Calculated properties

rMS-RPBEl gives an Ag dopant on a Cu site in Au5CuBi (#123) (sublattice concentration 1/4) (remark: doubtful: it includes the strain energy of another functional's geometry) a substitutional energy of 0.05 eV.
TASK predicts that a neutral Sc vacancy defect in Sc2Ga2GeO8 (#12) (periodic cell with 26 atoms) has a total magnetization of the cell of 3 μB and a largest local spin magnetic moment μ_spin of 0.778 μB.
r²SCAN+rVV10 predicts that the neutral H interstitial in Mg3MoO6 (#148) (periodic cell with 40 atoms) has a total magnetization of the cell of 1 μB.
MACE-MPA-0 (machine-learned potential) gives a neutral Ge vacancy in Sr3Ga3Ge2TaO14 (P321) (46-atom cell, from the pure elements) a ΔE_f of 9.63 eV.
hybrid DFT (HSE06) gives a Sb dopant on a P site in U2PN2 (#164) (sublattice concentration 1/6) a degree of spin polarisation around E_F of 95.89 %, a total magnetization of the cell of 18 μB and a largest local spin magnetic moment μ_spin of 1.259 μB.
AM05 predicts that a neutral Sc vacancy defect (site 3 of 3) in discandium trisulfide (#148) (in the sulfur-rich limit, using a cell of 30 atoms) (remark: doubtful: it includes the strain energy of another functional's geometry) has a ΔE_f of 3.97 eV.
DFT-PBEsol gives a NbV4W5(110) slab (#123) (4.4 Å slab) a work function Φ of 4.71 eV.
PET-OMat-S (machine-learned potential) predicts that MgAgBi (P4/nmm) (remark: without LO-TO splitting) has a highest phonon wavenumber at q = 0 (without LO–TO splitting) of 172 cm^-1.
DFT-PBEsol gives a Zn dopant on a Mg site (4-fold site) in Mg3Nb6O11 (#164) (sublattice concentration 1/6) a substitutional energy of 2.52 eV.
DFT (LDA) gives Bi5SbS2Te7 (#8) (remark: doubtful) an average electron effective mass of 0.14 m0.
DFT (LDA) predicts that Cd substituting for In in NaAg2InCl6 (R3) (25% Cd) (remark: doubtful) has a total magnetization of the cell of 0.001 μB and a largest local spin magnetic moment μ_spin of 0.000 μB.
DFT-PBEsol gives Ge substituting for P (next to 4 Ga) in InGa7P8 (I-4m2) (1 in 16) a calculated widest DOS gap near the Fermi level E_F of 1.004 eV and a calculated gap between the highest occupied and lowest unoccupied levels of 0.000 eV.
DFT (r2SCAN) predicts that the (10-10) surface of Hf3Ti3GeSi2 (P-62m) (12.1 Å film) has a near-Fermi-level density of states (DOS, window half-width ≈ 0.2 eV) of 0.815 states/eV per atom.
DFT-PBEsol predicts that Y substituting for Ti (13-fold site) in Ti2Fe3As2 (R3m) (25% Y) (remark: doubtful: this method may have relaxed the cell to another structure than the given one) has a total magnetization of the cell of 0.291 μB and a largest local spin magnetic moment μ_spin of 0.232 μB.
rVV10 predicts that a two-dimensional (2D) nanosheet of CdSn2O2Br2 (#12) (1L nanosheet) has an electron affinity χ of 3.57 eV.
PBEsol+DMFT predicts that a Co dopant on a Pt site in PtAu3 (#187) (sublattice concentration 1/9) has a largest paramagnetic-state d-shell local moment at long times of 1.810 μB and a max. d-shell μ_inst of 1.984 μB.